First-principles data

LiCa2HgF8 [P-1] by r2SCAN meta-GGA -> electron effective mass 10.00 m_e
AgNaAs₂O₆ [C2/c] by r2SCAN meta-GGA -> electron effective mass 0.45 m_e
KSr2IO6 [P21/c] by r2SCAN meta-GGA -> electron effective mass 0.68 m_e
Al₅La₃O₁₂ [Ia3̄d] by r2SCAN meta-GGA -> electron effective mass 1.20 m_e
PuRbTe₄ [P4/nbm] by r²SCAN+rVV10 -> electron effective mass 5.70 m_e
sodium dineptunate [P2₁/c] by r2SCAN meta-GGA -> electron effective mass 1.80 m_e
PaMnAsO₆ [P3̄1c] by r²SCAN+U -> electron effective mass 17.00 m_e
RbKV2O6 [C2/c] by r2SCAN meta-GGA -> electron effective mass 5.60 m_e
GaF3 [Cmcm] by r2SCAN meta-GGA -> electron effective mass 0.52 m_e
Tl2U2HfSe6 [C2/m] by r²SCAN+rVV10 -> electron effective mass 0.42 m_e
Mo₄O₁₁ [Pc] by r²SCAN+U -> electron effective mass 1.30 m_e
MnHgTl₂Br₆ [P1̄] by r²SCAN+U+rVV10 -> electron effective mass 0.71 m_e
MnSr₃Br₈ [C222] by r²SCAN+U+rVV10 -> electron effective mass 0.77 m_e
Co₄Gd₈Ba₅O₂₁ [I4/m] by r²SCAN+U -> electron effective mass 2.70 m_e
silicon(IV) sulfide [C2] by r²SCAN+rVV10 -> electron effective mass 0.84 m_e
NiRh2F11 [Iba2] by r²SCAN+U+rVV10 -> electron effective mass 9.80 m_e
U₃ThCs₂O₁₂ [R3̄m] by r2SCAN meta-GGA -> electron effective mass 20.00 m_e
Se2F [P1] by r²SCAN+rVV10 -> electron effective mass 0.61 m_e
PtAgSbS₃ [P2₁2₁2₁] by r2SCAN meta-GGA -> electron effective mass 0.96 m_e
W₂NdRbO₈ [C2/c] by r2SCAN meta-GGA -> electron effective mass 4.30 m_e
TiLiKSe₃ [C2/c] by r²SCAN+rVV10 -> electron effective mass 2.00 m_e
C₉H₈Br₂O₃ [P2₁] by r²SCAN+rVV10 -> electron effective mass 3.90 m_e
ScLiTeSe [P3m1] by r²SCAN+rVV10 -> electron effective mass 1.10 m_e
MnLiRbBr₄ [P2₁/m] by r²SCAN+U+rVV10 -> electron effective mass 0.56 m_e
SnMnLiS₄ [Imma] by r2SCAN meta-GGA -> electron effective mass 0.61 m_e
Ca₂TlCs₂Cl₇ [I4/mmm] by r²SCAN+rVV10 -> electron effective mass 1.00 m_e
Li₂FrP [Pmmn] by r²SCAN+rVV10 -> electron effective mass 0.24 m_e
Zn₂K₂O₃ [C2/m] by r2SCAN meta-GGA -> electron effective mass 0.36 m_e
TiSi₂O₆ [Pbca] by r2SCAN meta-GGA -> electron effective mass 13.00 m_e
C₆H₁₁N₂O₄P [C222₁] by r²SCAN+rVV10 -> electron effective mass 5.70 m_e
Sr3PuRe2N8 [P-3m1] by r2SCAN meta-GGA -> electron effective mass 9.20 m_e
Mn₅Co₂Sr₉O₂₁ [C2/c] by r²SCAN+U -> electron effective mass 46.00 m_e